{"compound": "O vacancy near the interface of nitrided SiO2 on 4H-SiC(11-20)", "system": "layer: amorphous SiO2, distance from interface 1: 2.6 Å, bonded atoms: 2 Si", "method": "HISS", "remark": "one site in one model; a metastable level in HSE06; its rebonding leaves an atom further out short of a bond; not converged with the cell's size; a charge may be bound only by the small cell; the same calculation in HSE06 missed its lab check", "transition level above valence band of 4H-SiC (+2/+1) [eV]": 1.12}